At the r2SCAN shifted to the HSE06 gap level, Pu₄MoO₁₀ (R-3m) shows a n∞ of 2.58, an optical dielectric constant of 6.67, a real refractive index (589 nm) of 2.96, a static electronic birefringence of 0.159, an optical birefringence at 589 nm of 0.526 and a direct absorption onset at α = 1 μm⁻¹ of 1.76 eV.
At the r2SCAN shifted to the HSE06 gap level, CaTi₂WO₈ (C2/m) shows a n∞ of 2.26, an optical dielectric constant of 5.10, a real refractive index (589 nm) of 2.36, a static electronic birefringence of 0.110, an optical birefringence at 589 nm of 0.118 and an Abbe value of 17.